Calculated properties

reaction Ru(CH3)Cp(CO)2* + O* → Ru(cyclo[CCHCHCHCH])(CH3)(CO)2* + OH* on Ru(0001) by optB88-vdW//rev-vdW-DF2 (remark: the same calculation in rev-vdW-DF2 missed its lab check) -> activation barrier from the separately adsorbed reactants 1.29 eV
adsorbate reaction BCl* + H* ⟶ HCl* + B* on the (110) surface of molybdenum by optB88-vdW//rev-vdW-DF2 (remark: the same calculation in rev-vdW-DF2 missed its lab check; probably too high; only an estimate, as no saddle converged) -> activation barrier from the separately adsorbed reactants 1.99 eV